* cubic TbHg(100)/cubic SrO(100): r2SCAN+rVV10 shortest nearest-neighbour distance across the interface 2.33 Å, interface dipole Δ 2.97 eV
* trigonal La2O3(0001)/cubic Si(111), lattice match 2: r2SCAN+rVV10 shortest nearest-neighbour distance across the interface 1.70 Å
* anti-ThCr2Si2-type Gd2BiO2(101)/cubic BeS(110): r2SCAN+rVV10 shortest nearest-neighbour distance across the interface 1.54 Å, interface dipole Δ -1.65 eV
* hexagonal Dy(10-11)/cubic CaF2(111): r2SCAN+rVV10 shortest nearest-neighbour distance across the interface 2.30 Å, interface dipole Δ 1.27 eV
* cubic LuS(100)/tetragonal La2O2Te(102): r2SCAN+rVV10 shortest nearest-neighbour distance across the interface 2.14 Å, interface dipole Δ 0.764 eV
* hexagonal Co(10-11)/hexagonal Si3N4(10-10): r2SCAN+rVV10 shortest nearest-neighbour distance across the interface 2.07 Å, interface dipole Δ -0.484 eV
* Im-3m Li(100) on Fm-3m CaO(100): r2SCAN+rVV10 shortest nearest-neighbour distance across the interface 1.96 Å, interface dipole Δ 2.33 eV
* hexagonal Zn(0001)/hexagonal GaN(10-10): r2SCAN+rVV10 shortest nearest-neighbour distance across the interface 1.96 Å, interface dipole Δ -0.120 eV
* P63mc CdS(11-20) on P3121 GeO2(10-11): r2SCAN+rVV10 shortest nearest-neighbour distance across the interface 1.72 Å
* tetragonal ZrH2(112)/hexagonal AlN(11-20): r2SCAN+rVV10 shortest nearest-neighbour distance across the interface 1.81 Å, interface dipole Δ -0.320 eV
* I4/mmm ZrAl3(001) on Fm-3m CdF2(111): r2SCAN+rVV10 shortest nearest-neighbour distance across the interface 1.76 Å, interface dipole Δ -0.275 eV
* fcc Ni(100)/cubic CaS(100): r2SCAN+rVV10 shortest nearest-neighbour distance across the interface 2.27 Å, interface dipole Δ 2.67 eV
* face-centered cubic Ag(100)/hexagonal AlN(10-10): r2SCAN+rVV10 shortest nearest-neighbour distance across the interface 2.26 Å, interface dipole Δ -0.0707 eV
* tetragonal TiAl3(001)/orthorhombic BaB2Se6(001): r2SCAN+rVV10 shortest nearest-neighbour distance across the interface 2.40 Å, interface dipole Δ -0.117 eV
* C40 NbGe2(10-10)/SiC(110) (F-43m): r2SCAN+rVV10 shortest nearest-neighbour distance across the interface 2.07 Å, interface dipole Δ -1.38 eV
* P4/nmm WO3(001) on R-3c LaAlO3(01-12): r2SCAN+rVV10 shortest nearest-neighbour distance across the interface 1.91 Å
* P4/mmm Sr2Nb5O9(001) on Amm2 KNbO3(100): r2SCAN+rVV10 shortest nearest-neighbour distance across the interface 2.02 Å, interface dipole Δ 0.462 eV
* fcc Cu(100)/rock-salt KF(100): r2SCAN+rVV10 shortest nearest-neighbour distance across the interface 2.70 Å, interface dipole Δ 1.52 eV
* Pm-3m FeCo(110) on Pnma CaSnO3(001): r2SCAN+rVV10 shortest nearest-neighbour distance across the interface 1.95 Å, interface dipole Δ 1.26 eV
* P42/mnm RuO2(100) on Fm-3m Na2Te(111), fit 2: r2SCAN+rVV10 shortest nearest-neighbour distance across the interface 2.11 Å, interface dipole Δ 2.12 eV
* P63/mmc Ru(0001) on Pm-3m SrTiO3(100), fit 2: r2SCAN+rVV10 shortest nearest-neighbour distance across the interface 2.14 Å, interface dipole Δ 0.906 eV
* hexagonal AlB2(10-12)/cubic BaSnO3(100): r2SCAN+rVV10 shortest nearest-neighbour distance across the interface 1.80 Å, interface dipole Δ 0.841 eV
* cubic TiN(100)/orthorhombic SiSe2(010): r2SCAN+rVV10 shortest nearest-neighbour distance across the interface 2.87 Å, interface dipole Δ -1.07 eV
* face-centered cubic Ag(100)/cubic NaCl(100): r2SCAN+rVV10 shortest nearest-neighbour distance across the interface 2.88 Å, interface dipole Δ 0.990 eV
* Fm-3m Pt(111) on Cmcm MgTi2O5(001): r2SCAN+rVV10 shortest nearest-neighbour distance across the interface 2.02 Å, interface dipole Δ 0.935 eV
* hexagonal Ti(0001)/layered LiNbO2(0001): r2SCAN+rVV10 shortest nearest-neighbour distance across the interface 3.14 Å, interface dipole Δ 3.09 eV
* fcc Au(110)/cubic ZnGa2O4(110), lattice match 3: r2SCAN+rVV10 shortest nearest-neighbour distance across the interface 2.13 Å, interface dipole Δ -0.570 eV
* CsCl-type HoHg(110)/cubic NaCl(100): r2SCAN+rVV10 shortest nearest-neighbour distance across the interface 2.89 Å, interface dipole Δ 1.72 eV
* fcc Au(100)/tetragonal LaOCl(001), lattice match 2: r2SCAN+rVV10 shortest nearest-neighbour distance across the interface 2.80 Å, interface dipole Δ 0.574 eV
* hexagonal BaAg5(0001)/cubic CaF2(111): r2SCAN+rVV10 shortest nearest-neighbour distance across the interface 2.65 Å, interface dipole Δ 0.570 eV
* monoclinic Pt3Si(11-1)/cubic CaS(100): r2SCAN+rVV10 shortest nearest-neighbour distance across the interface 2.41 Å, interface dipole Δ 2.22 eV
* Fm-3m NaCl(100) on P-4m2 Si3Ge(110) [diamond structure (100)]: r2SCAN+rVV10 shortest nearest-neighbour distance across the interface 3.10 Å